PBE predicts that niobium hemicarbide (space group Pbcn, #60) has a volume per atom of 14.1 Å^3/atom.
optB88-vdW predicts that Nb₂CN (space group P4/mmm, #123) (-1% biaxial strain in the (001) plane) has a density of states within about 0.2 eV of the Fermi energy of 0.434 states/eV per atom and a mean magnitude of the group velocity on the Fermi surface of 7.725 10⁵ m/s.
r2SCAN+rVV10 predicts that ScPbPBr₂ (space group P6̄m2, #187) (on the lattice of ScPbPI2) has a m_h* (harmonic average over directions) of 1.352 m_e.
revPBE predicts that HfNb₂N₃ (space group P4/mmm, #123) (remark: doubtful: it includes the strain energy of another functional's geometry) has a formation energy per atom of -1.25 eV atom⁻¹.
PBE predicts that LiAgF2 (space group R-3m) (-1% uniaxial strain along [1-100]) has a lowest optical phonon frequency at Γ (imaginary shown as negative) of 88.25 cm⁻¹, a mean electronic dielectric constant ε_∞ of 3.846 and a direction-averaged n(0) of 1.961.
PBEsol predicts that FeSi-type ruthenium monosilicide (+3% uniaxial strain along [111]) has a strain-induced change in total energy of 11.71 meV per atom and a stress along the uniaxial loading direction (positive for tension) of 9.790 GPa.
PBEsol gives Cd₄CuGaO₆ (space group P2/m, #10) a formation energy per atom of -1.06 eV atom⁻¹.
PBE+U predicts that Rb₂KVF₇ (space group P4/mbm, #127) has a magnetization M of 0.09 μB per atom.